Simulation summary

Calculations on F-43m GaP(100) on Fm-3m LiF(100) with r²SCAN+rVV10 with HSE06 band edges yield an E_v(film) - E_v(substrate) of 5.37 eV and an E_c(film) - E_c(substrate) of -4.26 eV.
Calculations on a CaTiO3(100)/Ca2Ta2O7(110) stack with r²SCAN+rVV10 with HSE06 band edges yield an E_v(film) - E_v(substrate) of -1.31 eV and an E_c(film) - E_c(substrate) of -1.09 eV.